Simulation summary

Calculations on Al2CSr4 (I41/amd, no. 141) with DFT (PBEsol) yield a formation enthalpy of 0.18 eV per atom.

Calculations on AgSnZr (P-62m, no. 189) with WC (remark: doubtful: it includes the strain energy of another functional's geometry) yield a formation enthalpy of -0.27 eV per atom.

With MACE-MPA-0 (machine-learned potential), we obtain for BiC2Y2 (I4/mmm, no. 139) a formation enthalpy of 0.25 eV per atom.

Calculations on SrIr2O6 (P-31m) with HSE06 hybrid DFT (remark: doubtful: it includes the strain energy of another functional's geometry) yield a formation enthalpy of -1.20 eV per atom.

Calculations on HgPb2SeTe2 (Imm2, no. 44) with HSE06 hybrid DFT yield a formation enthalpy of -0.32 eV per atom.

Calculations on Mg2Zn3Te2O3 (P1) with DFT-LDA (remark: doubtful: it includes the strain energy of another functional's geometry) yield a formation enthalpy of -1.38 eV per atom.

With HSE06 hybrid DFT, we obtain for Al4Cu2Ru (Cmmm, no. 65) a formation enthalpy of -0.47 eV per atom.

With DFT (PBEsol), we obtain for Al4Cr3Ga4 (Cm, no. 8) a formation enthalpy of -0.08 eV per atom.

Calculations on Al2C3Hf5 (R-3m, no. 166) with LAK (remark: doubtful: it includes the strain energy of another functional's geometry) yield a formation enthalpy of -0.84 eV per atom.

Calculations on AlCu3Pt2TaTi (Pmm2, no. 25) with OFR2 (remark: doubtful: it includes the strain energy of another functional's geometry) yield a formation enthalpy of -0.37 eV per atom.

Calculations on Ce2HfN2S2 (I4/mmm, no. 139) with MACE-MPA-0 (machine-learned potential) yield a formation enthalpy of -1.83 eV per atom.

With HSE06 hybrid DFT, we obtain for Al6CoNi2Rh3 (Pm, no. 6) a formation enthalpy of -1.01 eV per atom.

With LAK, we obtain for BiKSe2 (P4/mbm, no. 127) a formation enthalpy of -0.54 eV per atom.

With DFT-LDA, we obtain for Ba3Nb4O15Sr2 (P3m1, no. 156) (remark: doubtful: it includes the strain energy of another functional's geometry) a formation enthalpy of -3.31 eV per atom.

With DFT (PBEsol), we obtain for Fe3CoNi12 (P4/mmm) a formation enthalpy of -0.05 eV per atom.

With DFT (PBEsol), we obtain for Fe2V2O7 (C2/c) (remark: doubtful: it includes the strain energy of another functional's geometry) a formation enthalpy of -2.00 eV per atom.

With TPSS, we obtain for Cd5PbS4Se2 (P3m1, no. 156) (remark: doubtful: it includes the strain energy of another functional's geometry) a formation enthalpy of -0.55 eV per atom.

Calculations on Al7Cu2Ni5 (Cmmm, no. 65) with DFT (PBEsol) yield a formation enthalpy of -0.54 eV per atom.

With r2SCAN meta-GGA, we obtain for Pb2MgSn2S5 (R-3m) a formation enthalpy of -0.71 eV per atom.

With r2SCAN meta-GGA, we obtain for GeSe6Sn5 (C2/m, no. 12) a formation enthalpy of -0.36 eV per atom.

Calculations on Cd2O8V3 (C2/m, no. 12) with SCAN+rVV10 (remark: doubtful: it includes the strain energy of another functional's geometry) yield a formation enthalpy of -2.31 eV per atom.

Calculations on C2GaMo3 (P63/mmc, no. 194) with PET-OMAD-S (machine-learned potential) yield a formation enthalpy of -0.12 eV per atom.

With SOGGA, we obtain for In6GaAsP2Sb4 (Cm) a formation enthalpy of -0.05 eV per atom.

With DFT-LDA, we obtain for AlB4Mn2W (Pmmm, no. 47) (remark: doubtful: it includes the strain energy of another functional's geometry) a formation enthalpy of -0.38 eV per atom.